First-principles data

Within r²SCAN+rVV10, C12H20N2O6 (space group P-1) is found to have a K0 of 16 GPa.

Within DFT (r2SCAN), ZnCu4Y2Si3 (space group P-4m2) is found to have a per-atom electron population of the occupied Y(4d) states of 2.3, an yttrium 4d band centre (filled states only, Fermi level at zero) of -2.61 eV, a per-atom electron population of the occupied Cu(3d) states of 9.7, a copper 3d band centre (filled states only, Fermi level at zero) of -3.77 eV, a per-atom electron population of the occupied Zn(3d) states of 9.9 and a zinc 3d band centre (filled states only, Fermi level at zero) of -7.52 eV.

PdSm2BaO5 (space group P4/mbm) was studied in DFT (r2SCAN), where its average electron effective mass equals 3.40 m0.

AgPd6Co (space group P4/mmm) was studied in DFT (r2SCAN), where its max. atomic-sphere spin moment ms equals 2.34 Bohr magnetons.

TcCsBr6 (space group C2/m) was studied in r²SCAN+rVV10, where its magnetic moment on the technetium atom equals 1.93 Bohr magnetons.

(H3O)Fe(H5O2)F5·2H2O (space group Pc) was studied in r²SCAN+U+rVV10, where its electron density-of-states effective mass equals 34 m0, its effective conduction band density of states (300 K) equals 4.9e+21 cm^-3, its energy of the next same-spin conduction band above the lowest conduction band equals 0.00 eV, its hole effective mass mh* equals 25 m0, its hole density-of-states effective mass equals 11 m0 and its VB effective density of states at 300 K equals 9.4e+20 cm^-3.

Within hybrid DFT (HSE06), PbVP2O8 (space group C2/m) is found to have a calculated smallest direct band-gap energy Eg,dir of 3.02 eV and a calculated band gap with SOC of 2.98 eV.

Within DFT (r2SCAN), AuNi2La (space group Pmma) (remark: metallic, and in good metals electrons carry most of the heat) is found to have a bulk-to-shear modulus ratio of 3.80, a longitudinal sound velocity of 3.63 km s⁻¹, a transverse acoustic velocity of 1.60 km s⁻¹, a mean acoustic wave velocity of 1.81 km s⁻¹, a ΘD of 206 K and a minimum lattice thermal conductivity of 0.56 W/m·K.

Within r²SCAN+rVV10, NbAgK2S4 (space group Fddd) is found to have a Bader volume averaged over K sites of 22.2 Å³, a Bader volume averaged over Ag sites of 22.1 Å³, a Bader volume averaged over Nb sites of 13.8 Å³ and a Bader volume averaged over S sites of 33.8 Å³.

Pt2Ni8Si (space group C2/m) was studied in DFT (r2SCAN), where its orbital-resolved DOS at EF for Ni 3d (eV⁻¹ per Ni atom) equals 1.03, its orbital-resolved DOS at EF for Pt 5d (eV⁻¹ per Pt atom) equals 0.65 and its orbital-resolved DOS at EF for Si 3p (eV⁻¹ per Si atom) equals 0.21.

Within r²SCAN+U, Ba3LaPu2O9 (space group P3m1) is found to have a total magnetic moment per atom of 0.00 Bohr magnetons per atom.

Within DFT (r2SCAN), Bi2CeLi3Se6 (space group C2/m) is found to have a per-atom electron population of the occupied Ce(5d) states of 1.7, a per-atom electron population of the occupied Ce(4f) states of 1.2, an occupied Ce 4f band centre relative to the VBM of -0.24 eV, a per-atom electron population of the occupied Bi(6s) states of 2.0, an occupied Bi 6s band centre relative to the VBM of -10.95 eV and a per-atom electron population of the occupied Bi(6p) states of 2.2.